Simulation summary

dried amorphous SiO2 surface with strained, exposed Si and a free OH density of 1.4 nm⁻², surface O atom (bonded to Si, and to Al of the adsorbate; 0.5 Å below the adsorbate-free surface's top heavy atom) beside the adsorbed product of the step O-H* + AlMe3 → O-AlMe2* + CH4, coverage 0.69 × 10¹⁴ cm⁻²
functional: r2SCAN ΔSCF on r2SCAN+rVV10 geometries
remark: its lab check passed, but had no case like this; one small patch, and a learned potential made the glass; the surface is metastable, as it has a lower form; the product may have lower forms
O 1s BE (vs. E_vac of the adsorbate-free surface, one-point calibration to experiment): 536.63 eV
O 1s CLS relative to the substrate component: -1.53 eV
initial-state component of the O 1s binding energy shift with respect to the substrate line: -1.45 eV
ΔBE_final(O 1s) vs. substrate peak: -0.08 eV

hydroxylated α-Al2O3(0001), with 15.3 bridging OH per nm², surface O atom (bonded to 2 Al, and to Al of the adsorbate; level with the adsorbate-free surface's top heavy atom) beside the adsorbed product of the step O-AlMeCl* + O3 → O-AlCl(OOOMe)* (earlier: AlMe2Cl monomer binds at O-H and loses Me as CH4), coverage 0.73 per nm²
functional: PBEsol ΔSCF on r2SCAN+rVV10 geometries
remark: its lab check passed, but had no case like this; the product may have lower forms
O 1s BE (vs. E_vac of the adsorbate-free surface, one-point calibration to experiment): 534.19 eV
O 1s CLS relative to the substrate component: -0.15 eV

amorphous HfO2 with a surface OH density of 6.7 nm⁻², surface O atom (bonded to Hf, and to Hf of the adsorbate; 0.3 Å below the adsorbate-free surface's top heavy atom) beside the adsorbed product of the step O-H* + O-Hf(NMe2)3* → (O)2Hf(NMe2)2* + HNMe2 (earlier: Hf(NMe2)4 binds at O-H and loses NMe2 as HNMe2), coverage 0.84 × 10¹⁴ cm⁻²
functional: PBEsol ΔSCF on r2SCAN+rVV10 geometries
remark: its lab check passed, but had no case like this; one small patch, and a learned potential made the glass; the product may have lower forms
O 1s BE (vs. E_vac of the adsorbate-free surface, one-point calibration to experiment): 534.25 eV
O 1s CLS relative to the substrate component: -0.27 eV

hydroxylated anatase TiO2(001) surface (4.7 terminal OH/nm²), surface O atom (bonded to 2 Ti, and to Hf of the adsorbate; 1.1 Å below the adsorbate-free surface's top heavy atom) beside intact adsorbed Hf(OMe)4, coverage 0.78 × 10¹⁴ cm⁻²
functional: PBEsol ΔSCF on r2SCAN+rVV10 geometries
remark: its lab check passed, but had no case like this; the real surface's full reconstruction is left out
O 1s BE (vs. E_vac of the adsorbate-free surface, one-point calibration to experiment): 536.31 eV
O 1s CLS relative to the substrate component: 0.62 eV

pristine wurtzite ZnO(10-10), surface O atom (bonded to 3 Zn, and to Al of the adsorbate; 0.2 Å below the adsorbate-free surface's top heavy atom) beside the adsorbed product of the step AlMe2* → AlMe* + Me* (earlier: AlMe3 monomer dissociates at its bond to Me), coverage 0.75 × 10¹⁴ cm⁻²
functional: PBEsol ΔSCF on r2SCAN+rVV10 geometries
remark: its lab check passed, but had no case like this; the product may have lower forms
O 1s BE (vs. E_vac of the adsorbate-free surface, one-point calibration to experiment): 535.40 eV
O 1s CLS relative to the substrate component: -0.21 eV

bare Ir(111), O atom (in CO; bonded to C) of reacted Co(CO)3(NO) (split into C2CoNO3 (on Ir) and CO (on Ir)), coverage 0.98 per nm²
functional: PBEsol ΔSCF on r2SCAN+rVV10 geometries
remark: its lab check passed, but had no case like this; other products may be lower
EB(O 1s) (EF = 0, calibrated to one experimental line): 532.12 eV